Simulation summary

r²SCAN+rVV10 run on ordered Hg₀.₅Cd₀.₅Te (space group I4̄2d), neutral point defect v_Hg finished: change in total cell magnetization due to one vacancy = 0.00 μB
r²SCAN run on ZnSn₂O₅ (space group Cmcm), neutral point defect v_Zn finished: change in total cell magnetization due to one vacancy = 0.00 μB
r²SCAN run on Li₂AgIn (space group F4̄3m), neutral point defect v_In finished: change in total cell magnetization due to one vacancy = 0.00 μB
r²SCAN+rVV10 run on Hg₃BeTe₄ (space group P4̄3m), neutral point defect v_Te finished: change in total cell magnetization due to one vacancy = 0.00 μB